DFT results

## TaAl3 (space group I4/mmm, tetragonal), D0₂₂ structure, uniaxial strain (not stress) normal to (001), lateral lattice constrained
DFT-r2SCAN results
remark: not checked against measurements; in r2SCAN an instability sets in before the peak
ideal strength in uniaxial strain (first peak of the true stress): 32.6 GPa
engineering tensile strain at the peak stress: 24 %
ratio of the ideal strength to the longitudinal modulus: 0.108

## ZrN (space group Fm-3m, cubic), under uniaxial strain perpendicular to (110), in-plane lattice parameters fixed
RPBE results
remark: not checked against measurements; in r2SCAN an instability sets in before the peak
ideal strength in uniaxial strain (first peak of the true stress): 43.4 GPa
engineering tensile strain at the peak stress: 27 %